Calculated properties

hafnium trisulfide (HfS$_{3}$) in P2$_{1}$/m, no. 11, Si substituting for S ($\mathrm{Si_{S}}$) (site 3 of 3), substituted fraction x = 1/24 by r2SCAN+rVV10 -> total magnetization of the cell 2 μB, maximum local spin moment 0.618 μB
Br2 N3 S2 V1 in P$\bar{1}$, no. 2, neutral Br vacancy ($\mathrm{Vac_{Br}}$) (1-fold site), 32-atom host supercell by r2SCAN+D3(BJ)-ATM -> total magnetization of the cell 1 μB, maximum local spin moment 0.895 μB
cadmoselite (cadmium selenide), Mo substituting for Cd ($\mathrm{Mo_{Cd}}$), substituted fraction x = 1/18 by sX-LDA (remark: doubtful) -> total magnetization of the cell 3.996 μB, maximum local spin moment 2.601 μB
Ca1 Rb2 S4 Zn2 in C2/m, no. 12, In substituting for Zn ($\mathrm{In_{Zn}}$), substituted fraction x = 1/8 by LDA (remark: doubtful: the moment doesn't fit the electron count, so bands are partly filled on this k-mesh) -> total magnetization of the cell 0.742 μB, maximum local spin moment 0.320 μB
Fe1 La2 Li1 O6 in R$\bar{3}$, no. 148, Lu substituting for La ($\mathrm{Lu_{La}}$), 25% Lu substitution by r2SCAN (remark: not the ground state) -> total magnetization of the cell 6 μB, maximum local spin moment 2.465 μB
Au1 Ba2 Br1 O2 in R$\bar{3}$m, no. 166, S substituting for Br ($\mathrm{S_{Br}}$), substituted fraction x = 1/4 by vdW-DF2 -> total magnetization of the cell 0.998 μB, maximum local spin moment 0.132 μB
Ge1 O5 Sr3 in P$\bar{4}$3m, no. 215, Al substituting for Ge ($\mathrm{Al_{Ge}}$), substituted fraction x = 1/4 by mBJ -> total magnetization of the cell 1 μB, maximum local spin moment 0.243 μB
rock-salt lead selenide, Pt substituting for Pb ($\mathrm{Pt_{Pb}}$), 6.25% Pt substitution by rVV10 (remark: doubtful: the moment doesn't fit the electron count, so bands are partly filled on this k-mesh) -> total magnetization of the cell 0.518 μB, maximum local spin moment 0.182 μB